Q: What does PBE give for the L10 HgPt (100) surface?
A: The WF is 4.5 eV.